First-principles data

monoclinic IrP₂ [P2₁/c] by HSE06 hybrid DFT => calculated E_gap 1.24 eV; vs measured: optical gap = 1.1 eV (298 K)
orthorhombic Ca₃FeN₃ [Cmcm] by HSE06 hybrid DFT => calculated E_gap 1.08 eV
orthorhombic TlSnBr₃ [Cmcm], S-on-Br substitution (4-fold site), 1 in every 18 substituted by GGA-PBEsol (remark: doubtful) => substitutional energy 1.35 eV
AgInGeO4 [I-4], (100) surface, 8.1 Å film by GGA-PBEsol => calculated min. direct gap 1.075 eV